Calculations on the (11-20) surface of WRuNiSi3 [R3m] (7.8 Å film) with DFT (PBEsol) yield a γ$_{surf}$ of 1.94 J/m^2.

With DFT (PBEsol), we obtain for NiCo$_{2}$PdGe$_{2}$ [P3m1] a bulk modulus B$_{0}$ of 204 GPa.

Calculations on Al substituting for Cr in NbWCrN3 [Cm] (1 in 4) with r2SCAN meta-GGA yield an electronic density of states near the Fermi level (within about 0.4 eV) of 0.361 states/eV per atom, a spin polarization near E$_{F}$ of -0.70 %, a net μ$_{spin}$ per cell of 2.631 μ_B and a maximum atom-resolved spin moment of 2.770 μ_B.

Calculations on a (110)-oriented surface of SnTiS$_{3}$Se [Imm2] (film 5.0 angstroms in thickness) with PET-OMat-S (machine-learned potential) yield a γ$_{surf}$ of 0.22 J/m^2.

Calculations on a (100)-oriented surface of CuPd$_{6}$Fe$_{2}$ [Fmmm] (film 5.8 angstroms in thickness) with EAM (force field) yield a γ$_{surf}$ of 1.68 J/m^2.

Calculations on SnWS$_{3}$Se [Imm2] with r2SCAN+SOC yield an E$_{f}$ of -0.50 eV atom⁻¹.

Calculations on Mo$_{2}$WTa$_{2}$ [Fmm2] with EAM (force field) yield a volume per atom of 16.5 Å³ per atom.

Calculations on a (001)-oriented surface of Zn$_{6}$Ni$_{5}$Mn [Immm] (film 5.6 angstroms in thickness) with r2SCAN meta-GGA yield a magnetic moment of 0.35 μ_B/atom.

With DFT (PBEsol), we obtain for Co$_{4}$IrRu$_{2}$ [Cm] a volume per atom of 12.0 Å³ per atom.

With MACE-MPA-0 (machine-learned potential), we obtain for the (110) surface of CoCu3Al4 [P4/mmm] (4.1 Å film) a γ$_{surf}$ of 1.25 J/m^2.

Calculations on a 2D sheet of PtSSe [Pm] (layer number N = 1) with rVV10 yield an energy of cleavage of 0.49 J/m^2.

Calculations on a neutral Ca vacancy (next to 3 In, 3 Ir and 7 Sn) in Ca2Ir2InSn3 [Cm] (32-atom cell) with HSE12 yield an electronic density of states near the Fermi level (within about 0.4 eV) of 0.332 states/eV per atom.

With DFT (PBEsol), we obtain for the (001) surface of Ge2Si [P2/m] (9.7 Å film, hydrogen-capped) an electron affinity χ of 3.75 eV.

Calculations on chlorine at the selenium position (site 1 of 2) in BaLi$_{2}$SiSSe$_{3}$ [Cm] (1 in every 12 substituted) with r2SCAN meta-GGA (remark: doubtful) yield a theoretical largest E$_{g}$ near the Fermi energy of 1.339 eV.

Calculations on VNb$_{3}$S$_{6}$ [P6$_{3}$22] with vdW-DF2 yield an electronic density of states near the Fermi level (within about 0.4 eV) of 0.157 states/eV per atom, a spin polarization near E$_{F}$ of 45.97 % and a maximum atom-resolved spin moment of 1.724 μ_B.

Calculations on a (010)-oriented surface of Hg$_{3}$S$_{2}$Se [Cmc2$_{1}$] (film 7.3 angstroms in thickness) with HSE06 hybrid DFT yield a theoretical E$_{g}$^dir of 1.510 eV.

Calculations on TiCeGe [I4/mmm] with DFT (PBEsol) yield a volume per atom of 20.8 Å³ per atom.

With DFT (PBEsol), we obtain for aluminum at the titanium position in a sheet of Ti$_{2}$HfTe$_{6}$ (1 in every 8 substituted) a theoretical electronic gap between occupied and empty levels of 0.000 eV.

Calculations on Pd$_{3}$Se$_{4}$ [P$\bar{1}$] with r2SCAN meta-GGA yield an electronic density of states near the Fermi level (within about 0.4 eV) of 0.463 states/eV per atom.

With r2SCAN meta-GGA, we obtain for a neutral phosphorus-site vacancy in Hf$_{4}$GePN$_{2}$ [P$\bar{6}$m2] (32-atom supercell, referenced to the pure elements) an E$_{f}$ of 3.37 eV.

With HSE06 hybrid DFT, we obtain for Na substituting for Fe (site 2 of 2) in FeSi2 [Cmce] (1 in 16) a theoretical largest E$_{g}$ near the Fermi energy of 0.285 eV and a theoretical electronic gap between occupied and empty levels of 0.000 eV. Measurements on undoped FeSi2 (β, orthorhombic, Cmce) find a band gap of 0.87 eV (298 K, direct).

With r2SCAN meta-GGA, we obtain for a neutral zinc-site vacancy (site 2 of 4) in Zn$_{8}$Pd$_{4}$Y [C2/m] (26-atom simulation cell) an average outward displacement of the defect's nearest neighbors of -0.027 angstrom and a maximum change in position of a host atom of 0.406 angstrom.

Calculations on wurtz-stannite ZnAg$_{2}$SiS$_{4}$ with PET-OMat-S (machine-learned potential) yield an E$_{f}$ of -0.50 eV atom⁻¹.

With r2SCAN+SOC, we obtain for titanium at the tantalum position in Ni$_{9}$TaSb$_{2}$ [P4/mmm] (1 in every 4 substituted) an electronic density of states near the Fermi level (within about 0.4 eV) of 0.627 states/eV per atom.